First-principles data

At the PBE+D4 level, 15R-ZnS (remark: doubtful: it includes the strain energy of another functional's geometry) shows a total energy with respect to the P63mc structure (form 1) of -0.19 meV/atom.
According to GFN1-xTB (tight binding), 6H-SiC (P63mc) (started as P63mc (form 2)) has a total energy with respect to the P63mc structure (form 1) of -7.04 meV/atom.